| formula | symmetry | system | functional | nearest-neighbour Ge–O distance, charge state +4 [Å] | off-center distance of the Ge dopant, charge state +4 [Å] | nearest-neighbour Ge–O distance, charge state +3 [Å] | off-center distance of the Ge dopant, charge state +3 [Å] | nearest-neighbour Ge–O distance, charge state +2 [Å] | off-center distance of the Ge dopant, charge state +2 [Å] |
|---|---|---|---|---|---|---|---|---|---|
| ceria (CeO2) | Fm-3m | Ge on Ce's site | DFT (r2SCAN) | 1.86 | 0.75 | 1.80 | 0.74 | 1.82 | 0.61 |